DFT-LDA gives ordered Ba0.5Sr0.5AlGaO4 [P-3] (remark: doubtful: the cell and its end members may not have kept one structure) an enthalpy of mixing ΔH_mix from the P-31m end members BaSrAl4O8 and BaSrGa4O8 of 0.265 meV per atom.